Simulation summary

Formula, System, Theory, Remark, Result
"amorphous multicomponent oxide with In, Ga and Zn cations in a mole ratio of 10:1:1", "In atom (neighbours O at 2.10, 2.14, 2.14 and 2.21 Å; H at 1.80 Å; nearest metal In at 3.32 Å; 1.8 Å from the defect) at an O vacancy holding one H (charge -1; as H on metal; the missing O was bonded to 4 In; nearest metals In at 1.7 Å, In at 1.9 Å, In at 2.2 Å, In at 3.1 Å and In at 3.7 Å)", DFT (r2SCAN), "not checked against measurements; a learned potential made the glass; it may ionize in a larger cell; metals trap two of the electrons, and in HSE06 such forms are almost never as stable as charge +1; without the cell's charged background, about 0.2 eV higher per unit of positive charge; with the core hole its sign may differ", "ΔEB(In 1s, initial state) with respect to the pristine-film In average 0.33 eV; In 1s binding energy shift without final-state effects, relative to the same atom in the absence of the defect -0.03 eV"
"HCl adsorbed on dehydrated a-SiO2 with strained, exposed Si sites and a free OH density of 1.4 nm⁻²", "intact molecule, surface coverage 0.69 nm^-2", HSE06-D3//r2SCAN+rVV10, "the same calculation in r2SCAN+rVV10 missed its lab check; one small patch, and a learned potential made the glass; the surface is metastable, as it has a lower form", ΔE_ads (negative means binding) -0.49 eV
"amorphous multicomponent oxide with In, Ga and Zn cations in a mole ratio of 2:1:1", "O atom (neighbours Zn at 1.96 Å (which has 4 O), In at 2.19 Å (5 O), In at 2.20 Å (6 O), In at 2.23 Å (6 O); 2.37 Å from the defect) at interstitial H (charge 0; as H on metal; nearest metals Zn at 1.7 Å, In at 2.5 Å, Ga at 2.6 Å, In at 2.7 Å and In at 2.7 Å)", LAK on r2SCAN geometries, a learned potential made the glass; this form is never the stable one in HSE06, ¹⁷O a_iso -43.0 MHz; ¹⁷O hyperfine tensor eigenvalue closest to zero -13.0 MHz; principal ¹⁷O HFCC (middle in magnitude) -13.0 MHz; largest-magnitude ¹⁷O A-tensor principal component -103 MHz
rutile (TiO2), "Mn interstitial defect (Mn(i)), best-case growth conditions for incorporation, μ_Mn = -0.65 eV with the elemental standard state as zero", r2SCAN with HSE06 band edges, a lower state may be missing; not checked against measurements, formation energy at the VBM for charge state +6 -10.20 eV; formation energy at the VBM for charge state +5 -9.58 eV; formation energy at the VBM for charge state +4 -9.62 eV; formation energy at the VBM for charge state +3 -7.29 eV; formation energy at the VBM for charge state +2 -4.59 eV; formation energy at the VBM for charge state +1 -1.43 eV
unimolecular dissociation pathway GeF2(NH2)2⁻ → NH2⁻ + GeF2(NH2) in vacuum, -, ωB97M-V//ωB97X-D3(BJ), not checked against measurements, energy of dissociation at 0 K 3.30 eV
"BiPh3 adsorbed on hydroxylated α-Al2O3(0001), with 15.3 bridging OH per nm²", "intact molecule, surface coverage 0.73 nm^-2", rev-vdW-DF2//r2SCAN+rVV10, not checked against measurements, ΔE_ads (negative means binding) -0.98 eV
the gas-phase reaction Ti(tBu)Cl3 → TiHCl3 + Me2C=CH2, -, r2SCAN-D4//PBE0-D3(BJ), not checked against measurements; the saddle lies below the separated products, one-step activation enthalpy at 298 K 134.9 kJ mol⁻¹
vapor-phase conversion of RhCl(PF3) into RhH(OH)Cl(PF3) via H2O oxidative addition, -, PW6B95-D3(BJ)//ωB97X-D3(BJ), the same calculation in ωB97M-V missed its lab check on activation energies, enthalpy barrier at 298 K with respect to the free reactants on the triplet potential energy surface 135.6 kJ mol⁻¹
clean Pt(111) surface, "one impact of a neutral 14.3 eV Xe atom, projectile launched 45° from the normal, aimed to miss one top-layer platinum atom by 1.61 Å and another by 1.20 Å, 0 K substrate, depths taken from the highest host atom, negative above it", r2SCAN molecular dynamics, "one trajectory, not a mean", kinetic energy of the target slab 320.8 fs into the simulation 2.54 eV
the gas-phase dissociative electron attachment e⁻ + GeMe2Cl → GeMe2⁻ + Cl, -, PBE0-D3(BJ)//ωB97X-D3(BJ), not checked against measurements, thermochemical threshold at 0 K 2.68 eV
amorphous Ga2O3, "O atom (neighbours Ga at 1.84 Å (which has 5 O), Ga at 1.85 Å (3 O), Ga at 1.90 Å (5 O); 2.99 Å from the defect) at interstitial H (charge -1; as H on metal; nearest metals Ga at 1.5 Å, Ga at 2.7 Å, Ga at 2.9 Å, Ga at 3.1 Å and Ga at 3.4 Å)", LAK on r2SCAN geometries, such values missed their lab check; a learned potential made the glass; usually not the lowest form at this charge, C_Q (e²qQ/h) of ¹⁷O 4.01 MHz; quadrupole asymmetry parameter η 0.47
amorphous form of In2O3, "O atom (bonded to 3 In; 3.28 Å from the defect) at an O vacancy (charge +2; the missing O was bonded to 3 In; nearest metals In at 2.4 Å, In at 2.6 Å, In at 2.8 Å, In at 3.8 Å and In at 3.9 Å)", LAK on r2SCAN geometries, such values missed their lab check; a learned potential made the glass, C_Q (e²qQ/h) of ¹⁷O 2.19 MHz